Computed values

[r2SCAN meta-GGA] LuTaOs2 in Pm-3m: mass density = 17.92 g/cm3, energy above the lowest-energy combination of other phases = -68 meV per atom, cohesive energy of the solid = 7.59 eV atom⁻¹, electronic density of states at the Fermi level N(EF) = 0.11 per eV per atom